Calculated properties

| crystal | space group | system | method | remark | result |
|---|---|---|---|---|---|
| Zr_Al point defect close to the interface of amorphous ZrO2 on amorphous Al2O3 | - | a-Al2O3 side, 0.8 Å from interface 1, site with 5 O nearest neighbors | HSE06 hybrid DFT | one site in one model; the glass itself may hold the carrier; includes a wider rearrangement of the stack; not converged with the cell's size; this method missed its lab check | (+1/0) charge transition level above the VBM of amorphous ZrO2 4.29 eV; E_c − E(+1/0), amorphous ZrO2 0.77 eV; (+1/0) charge transition level above the VBM of amorphous Al2O3 4.31 eV; E_c − E(+1/0), amorphous Al2O3 1.13 eV; (0/-1) charge transition level above the VBM of amorphous ZrO2 4.42 eV; E_c − E(0/-1), amorphous ZrO2 0.64 eV |
| AlN (P63mc) with B on 2.78% of the Al sites (1.3×10²¹ cm⁻³) | - | periodic array of neutral dopants, at the undoped r2SCAN lattice, no spin-orbit coupling | LAK on r2SCAN geometries | not checked against measurements | conduction-band velocity normalised to the undoped value, after correction for supercell folding, at the energy to which one electron per dopant would fill the band 0.89; retained spectral weight (unfolded conduction band, at the level for 1 electron/dopant) 80 %; B character of the CB (at E_F for 1 e⁻ per dopant) 5.7 %; pre-doping CB weight on the replaced atom at E_F for 1 e⁻ per dopant 1.9 % |
| SiO2/4H-SiC(11-20) | - | Si atom (bonded to 3 C at 1.87 to 1.93 Å and 1 Si at 2.44 Å; 2.1 Å from the defect's centre; 0.7 Å into the 4H-SiC from the interface) at an O vacancy with added H (charge +1; 0.7 Å into the amorphous SiO2 from the interface) in a stack | PBEsol ΔSCF on HSE06 geometries | atoms' shifts narrowly missed their lab check; one small model of the interface; the passivant doesn't stay bonded at the defect; the frozen core made Si's shifts 12% too large in test molecules | Si 2p BE shift (reference: mean peak position inside defect-free 4H-SiC) 0.64 eV; initial-state term of the Si 2p XPS chemical shift, measured from the mean peak position within the 4H-SiC of the defect-free model 0.68 eV; core-hole relaxation contribution to the Si 2p chemical shift vs. the defect-free 4H-SiC interior average -0.04 eV |
| ZrN | Fm-3m | He trapped at a vacancy of N, He next to 3 Zr and 3 N, including the vacancy's formation, He taken from He gas, removed N referred to the pure element | PBEsol on rescaled r2SCAN geometries | not checked against measurements | solution energy without ZPE correction 6.40 eV; ZPE-corrected solution energy (ZPE from r2SCAN) 6.50 eV |
| short-circuited Ru(0001)/ZrO2(111)/Ru(0001) capacitor with a polar Pca2_1 film | - | 6 cation planes thick, hcp Ru strained to fit the film, abrupt single-domain model, polarization counted from cubic fluorite, with 1 O added for each outermost cation at its top interface, polarized away from the top interface, planes counted from the interface that the polarization points away from | r2SCAN+rVV10 | not checked against measurements | average Bader charge of the cations in cation plane 1 2.67 e; average Bader charge of the cations in cation plane 2 2.68 e; average Bader charge of the cations in cation plane 3 2.68 e; average Bader charge of the cations in cation plane 4 2.68 e; average Bader charge of the cations in cation plane 5 2.68 e; average Bader charge of the cations in cation plane 6 2.54 e |
| α-cristobalite SiO2(101) with 2.4 OSiMe3 and 2.4 OH per nm² | - | N atom (in a molecule with no bond to the surface; bonded to H and 2 C) of intact adsorbed imidazole, coverage 0.61 per nm² | r2SCAN on r2SCAN+rVV10 geometries | one of several forms of this termination | Q_Bader of N (ground state) -1.35 e; final-state partial charge on N from Bader analysis, including the charge of the core hole -1.27 e; gain in QTAIM electron population of the adsorbate due to the core hole (exaggerates the charge transfer) 0.10 |
| non-crystalline In-Zn oxide of metal composition In:Zn = 1:3 | - | Zn atom (bonded to 4 O; 3.62 Å from the defect) at an O vacancy (charge +2; the missing O was bonded to 4 Zn; nearest metals Zn at 1.5 Å, Zn at 1.9 Å, Zn at 2.8 Å, Zn at 2.9 Å and Zn at 3.0 Å) | HSE06 on r2SCAN geometries | such values missed their lab check; a learned potential made the glass; includes a lasting rearrangement of the glass | ⁶⁷Zn quadrupolar coupling constant C_Q -8.2 MHz |
| adsorbate-free Al(111) | - | Xe atom (no bond to the surface) of reacted XeF2 (split into Xe (with no bond to the surface) and 2 × F (on Al)), coverage 0.91 × 10¹⁴ cm⁻² | RPBE ΔSCF on r2SCAN+rVV10 geometries | not checked against measurements; other products may be lower | E_B(Xe 3d5/2) + Φ(adsorbate-free surface) − E_B(Xe 3d5/2 of Xe bonded to 2 F in gas-phase XeF2) -5.19 eV |
| aqueous cleavage of the Ge-O bond of Ge(OH)3-OSiH3 (a cluster model of SiGe's oxide) by oxalic acid | - | associative pathway, 3 additional explicit waters, etchant concentration 1 mol/L | r2SCAN-D4/SMD//B3LYP-D4 | this method missed its lab check; the change with temperature is unreliable | log10 of the Eyring rate constant per bond (s⁻¹) at 80 °C and 1 M etchant 5.4 |
| Al transport along the coincidence interface of Cu(111) with Ti(0001) | - | CSL-type match of 4:3 surface cells, in-plane rotation 30°, Ti strain -0.6% and -0.6% | DFT (PBEsol) | the same calculation in r2SCAN missed its lab check; an idealized interface; may depend on the cell's width | activation energy in the easiest direction minus the bulk value -0.41 eV; lowest grain-boundary diffusion activation energy relative to bulk, including the segregation energy -0.42 eV |
| fluorinated bixbyite In2O3(111) with 3.4 F/nm² | - | ligand transfer F* + HBr → Br* + HF, which hands Br to a top In atom (originally bonded to 3 O and 3 F), cell area 1.78 nm² | transition-state theory on r2SCAN+rVV10 | this method missed its lab check on barriers; a barrierless path may exist; the reagent may bind far more strongly at the surface's O | common logarithm of the elementary-step rate constant in s⁻¹ at 150 °C, referenced to the adsorbed state 6.9; common logarithm of the elementary-step rate constant in s⁻¹ at 250 °C, referenced to the adsorbed state 7.7; common logarithm of the elementary-step rate constant in s⁻¹ at 350 °C, referenced to the adsorbed state 8.3 |
| dissociation of adsorbed CHC into adsorbed CH and C on Si/Ti-terminated C54 TiSi2(131) (a < b < c setting) | - | - | harmonic transition-state theory on rev-vdW-DF2 | this method missed its lab check on barriers | log10(k_f/s⁻¹) at 200 °C -1.7; log10(k_f/s⁻¹) at 300 °C 0.9; log10(k_f/s⁻¹) at 400 °C 2.7 |